First-principles data

* Cd2ZnBe3Se3Te3(10-10) surface (space group P31m), 12.2 Å film: revTPSS theoretical energy gap 1.96 eV
* Pd9Y2La (space group P4/mmm), neutral Pd self-interstitial (Pd_i), 24-atom cell, from the pure elements: GGA-PBEsol defect formation enthalpy ΔHf 1.84 eV
* TaTi3C (space group C2/m), neutral Ta-site vacancy (V_Ta), 30-atom cell: HISS density of states within about 0.4 eV of the Fermi energy 0.630 states/eV per atom
* UCdO4 (space group Cmmm), (010) surface, 7.1 Å film: CHGNet 0.3.0+D3(BJ) (machine-learned potential) specific surface energy 0.40 J/m2
* SrIrZn2 (space group R3m), La substituting for Sr, 1 in 8: BEEF-vdW (remark: doubtful) density of states within about 0.4 eV of the Fermi energy 0.470 states/eV per atom
* MnInF3(010) surface (space group Ama2), 13.5 Å film: optB88-vdW (remark: not the ground state) electron affinity χ 2.73 eV
* AlCr4(110) surface (space group I4/m), 4.5 Å film: rMGGAC (remark: doubtful) work function 3.92 eV
* Pt2Ta(001) surface (space group Cmcm), 11.8 Å film: GGA-PBEsol work function 5.01 eV
* SnCu2S2Se(110) surface (space group Cmc2_1), 11.6 Å film: GGA-PBEsol electron affinity χ 4.77 eV
* AlCl3 (space group R-3), sheet, 3 layers: HSE06+D3 electron affinity χ 1.88 eV
* Zn2Ni9Fe (space group P4/mmm), neutral Ni-site vacancy (V_Ni) (site 1 of 4), 48-atom cell, from the pure elements: MACE-MPA-0 (machine-learned potential) defect formation enthalpy ΔHf 1.69 eV
* Bi2CuZnPd10 (space group I4/mmm): MS1 density of states within about 0.4 eV of the Fermi energy 0.676 states/eV per atom
* BiY2Te (space group R-3m): LDA theoretical energy gap 0.00 eV
* In3Zn2 (space group P4/mbm): PET-OMat-S (machine-learned potential) average volume per atom 23.0 Å³/atom
* AuNi2Sc (space group P4/mmm), neutral Sc-site vacancy (V_Sc), 32-atom cell: r²SCAN density of states within about 0.4 eV of the Fermi energy 0.684 states/eV per atom
* Ti2CuO5 (space group C2/c), neutral O-site vacancy (V_O) (2-fold site), 32-atom cell: HSE06 net spin magnetic moment per cell 0.000 μB, max. atomic spin moment ms 0.764 μB
* TiLu2O5(001) surface (space group Cmcm), 10.3 Å film: GGA-PBEsol specific surface energy 1.44 J/m2
* TiSr5BaO8 (space group P4/mmm), middle pair: r²SCAN energy of the pair relative to the two isolated defects 0.004 eV
* AuAg5In2 (space group Pbam), neutral Au vacancy, 32-atom cell, from the pure elements: GGA-PBEsol defect formation enthalpy ΔHf 0.85 eV
* hexagonal InYO3 (space group P6_3cm), Au replacing In (Au_In), 1 in 6: r²SCAN unit-cell edge length a 6.318 angstrom, length of lattice vector c 12.17 angstrom, mean dopant-site bond length (CN = 5) 2.136 angstrom, relative variation of the volume per atom -0.025 %
* Ba2AuCuAs2 (space group P-6m2): r2SCAN+D3(BJ)-ATM+SOC density of states within about 0.2 eV of the Fermi energy 0.070 states/eV per atom
* Ag3Pt4Pd (space group Amm2): GGA-PBEsol average volume per atom 15.4 Å³/atom
* Sc4Mg5 (space group I4/mmm): TM density of states within about 0.2 eV of the Fermi energy 1.133 states/eV per atom
* Pd2Sr2SiGe5 (space group Amm2): MS-PBEl density of states within about 0.4 eV of the Fermi energy 0.340 states/eV per atom
* RuPd2O6 (space group P-31m): HLE17 density of states within about 0.4 eV of the Fermi energy 0.795 states/eV per atom, max. atomic spin moment ms 0.006 μB
* Al4Mn, thin (110)-oriented layer, about 9 Å thick ({210} on the underlying cubic axes), with In for the outermost Al: optPBE-vdW work function 4.51 eV
* ScPd7Ge2 (space group I4/mmm), (100) surface, 8.0 Å film: optPBE-vdW work function 4.74 eV
* Cr3Ge (space group Pm-3n), W replacing Cr (W_Cr), 1 in 24: HSE06 substitutional energy -0.47 eV
* Ga2AlInSbAs3 (space group Pmm2): HSE06 average volume per atom 25.6 Å³/atom
* NbMn4P2 (space group P42/mnm), (001) surface, 3.6 Å film: GGA-PBEsol density of states within about 0.4 eV of the Fermi energy 1.244 states/eV per atom
* TiPt5, (100) film, about 10 Å thick, with Ir for the outermost Pt: HISS theoretical energy gap 0.00 eV
* CaNi2SiAs (space group I4mm), Ga substituting for As, 1 in 5: GGA-PBEsol substitutional energy 0.75 eV